Simulation summary

Compound  System  Theory  Remark  Result
dried amorphous SiO2, with strained, exposed Si and 1.4 free OH per nm²  surface O atom (bonded to H and Si, and to Hf of the adsorbate; 0.2 Å below the adsorbate-free surface's top heavy atom) beside intact adsorbed HfF4, coverage 0.69 per nm²  r2SCAN ΔSCF on r2SCAN+rVV10 geometries  its lab check passed, but had no case like this; one small patch, and a learned potential made the glass; the surface is metastable, as it has a lower form; partly dissociated, with a bond stretched by over 18%; at best metastable, as a reacted form is lower  BE(O 1s) relative to E_vac of the surface prior to adsorption (single-line experimental calibration) 539.80 eV; O 1s binding energy shift relative to the substrate peak 1.63 eV; initial-state contribution to the O 1s core-level shift relative to the substrate peak 1.18 eV; screening component of the substrate-referenced oxygen 1s binding-energy shift 0.45 eV
amorphous InGaZnO4 with 6.9 OH groups/nm²  surface O atom (bonded to H and Ga, and to Si of the adsorbate; 1.1 Å below the adsorbate-free surface's top heavy atom) beside intact adsorbed SiH(NMe2)3, coverage 0.86 × 10¹⁴ cm⁻²  HSE06 ΔSCF on r2SCAN+rVV10 geometries  its lab check passed, but had no case like this; one small patch, and a learned potential made the glass; the surface is metastable, as it has a lower form; at best metastable, as a reacted form is lower  BE(O 1s) relative to E_vac of the surface prior to adsorption (single-line experimental calibration) 536.41 eV; O 1s binding energy shift relative to the substrate peak 1.87 eV